{"compound": "bilayer with Mo0.5W0.5Se2 on top of PtSe2", "method": "HSE06 with r2SCAN's spin-orbit shift", "theoretical band gap Eg of PtSe2 [eV]": 1.741, "theoretical band gap Eg of Mo0.5W0.5Se2 [eV]": 1.759}
{"compound": "bilayer with WSSe on top of WSe2", "method": "HSE06 with r2SCAN's spin-orbit shift", "theoretical band gap Eg of WSe2 [eV]": 1.720, "theoretical band gap Eg of WSSe [eV]": 1.904}
{"compound": "bilayer with In2Se3-oct on top of GaTe", "method": "HSE06 with r2SCAN's spin-orbit shift", "theoretical band gap Eg of GaTe [eV]": 2.105, "theoretical band gap Eg of In2Se3-oct [eV]": 1.504}
{"compound": "bilayer with PtTeS on top of WS2", "method": "HSE06 with r2SCAN's spin-orbit shift", "theoretical band gap Eg of WS2 [eV]": 2.044, "theoretical band gap Eg of PtTeS [eV]": 1.230}
{"compound": "WSSe on PtSe2", "method": "HSE06 with r2SCAN's spin-orbit shift", "theoretical band gap Eg of PtSe2 [eV]": 1.741, "theoretical band gap Eg of WSSe [eV]": 1.904}
{"compound": "PtTeSe on WSe2", "method": "HSE06 with r2SCAN's spin-orbit shift", "theoretical band gap Eg of WSe2 [eV]": 1.720, "theoretical band gap Eg of PtTeSe [eV]": 1.131}
{"compound": "bilayer with HfS2 on top of PdSe2", "method": "HSE06 with r2SCAN's spin-orbit shift", "theoretical band gap Eg of PdSe2 [eV]": 2.252, "theoretical band gap Eg of HfS2 [eV]": 2.007}
{"compound": "bilayer with ZrSe2 on top of WSeS", "method": "HSE06 with r2SCAN's spin-orbit shift", "theoretical band gap Eg of WSeS [eV]": 1.904, "theoretical band gap Eg of ZrSe2 [eV]": 1.075}
{"compound": "bilayer with WSi2N4 on top of In2Se3-oct", "method": "HSE06 with r2SCAN's spin-orbit shift", "theoretical band gap Eg of In2Se3-oct [eV]": 1.504, "theoretical band gap Eg of WSi2N4 [eV]": 2.730}
{"compound": "bilayer with HfS2 on top of ZrS2", "method": "HSE06 with r2SCAN's spin-orbit shift", "theoretical band gap Eg of ZrS2 [eV]": 1.981, "theoretical band gap Eg of HfS2 [eV]": 2.007}
{"compound": "MoSSe on antimonene", "method": "HSE06 with r2SCAN's spin-orbit shift", "theoretical band gap Eg of antimonene [eV]": 1.466, "theoretical band gap Eg of MoSSe [eV]": 1.938}
{"compound": "bilayer with MoSi2N4 on top of MoTe2", "method": "HSE06 with r2SCAN's spin-orbit shift", "theoretical band gap Eg of MoTe2 [eV]": 1.367, "theoretical band gap Eg of MoSi2N4 [eV]": 2.396}
{"compound": "WS2 on SnSe2", "method": "HSE06 with r2SCAN's spin-orbit shift", "theoretical band gap Eg of SnSe2 [eV]": 1.452, "theoretical band gap Eg of WS2 [eV]": 2.044}
{"compound": "bilayer with In2Se3-oct on top of MoS2", "method": "HSE06 with r2SCAN's spin-orbit shift", "theoretical band gap Eg of MoS2 [eV]": 2.074, "theoretical band gap Eg of In2Se3-oct [eV]": 1.504}
{"compound": "bilayer with ZrSe3 on top of HfS2", "method": "HSE06 with r2SCAN's spin-orbit shift", "theoretical band gap Eg of HfS2 [eV]": 2.007, "theoretical band gap Eg of ZrSe3 [eV]": 1.222}
{"compound": "bilayer with WSeS on top of ZrS2", "method": "HSE06 with r2SCAN's spin-orbit shift", "theoretical band gap Eg of ZrS2 [eV]": 1.981, "theoretical band gap Eg of WSeS [eV]": 1.904}
{"compound": "bilayer with Mo0.5W0.5S2 on top of WTeS", "method": "HSE06 with r2SCAN's spin-orbit shift", "theoretical band gap Eg of WTeS [eV]": 1.649, "theoretical band gap Eg of Mo0.5W0.5S2 [eV]": 2.051}
{"compound": "bilayer with ZrS3 on top of SnS2", "method": "HSE06 with r2SCAN's spin-orbit shift", "theoretical band gap Eg of SnS2 [eV]": 2.457, "theoretical band gap Eg of ZrS3 [eV]": 2.013}
{"compound": "bilayer with PtTeSe on top of WSi2N4", "method": "HSE06 with r2SCAN's spin-orbit shift", "theoretical band gap Eg of WSi2N4 [eV]": 2.730, "theoretical band gap Eg of PtTeSe [eV]": 1.131}
{"compound": "MoSTe on ZrS2", "method": "HSE06 with r2SCAN's spin-orbit shift", "remark": "unreliable, as it has next to no gap", "theoretical band gap Eg of ZrS2 [eV]": 1.981, "theoretical band gap Eg of MoSTe [eV]": 1.490}
{"compound": "bilayer with Mo0.25W0.75Te2 on top of HfSe2", "method": "HSE06 with r2SCAN's spin-orbit shift", "remark": "unreliable, as it has next to no gap", "theoretical band gap Eg of HfSe2 [eV]": 1.132, "theoretical band gap Eg of Mo0.25W0.75Te2 [eV]": 1.223}
{"compound": "bilayer with HfS2 on top of GeSe", "method": "HSE06 with r2SCAN's spin-orbit shift", "remark": "unreliable, as it has next to no gap", "theoretical band gap Eg of GeSe [eV]": 1.819, "theoretical band gap Eg of HfS2 [eV]": 2.007}
{"compound": "bilayer with MoTe2 on top of ZrS3", "method": "HSE06 with r2SCAN's spin-orbit shift", "theoretical band gap Eg of ZrS3 [eV]": 2.013, "theoretical band gap Eg of MoTe2 [eV]": 1.367}
{"compound": "bilayer with SnS on top of MoSeS", "method": "HSE06 with r2SCAN's spin-orbit shift", "theoretical band gap Eg of MoSeS [eV]": 1.938, "theoretical band gap Eg of SnS [eV]": 2.126}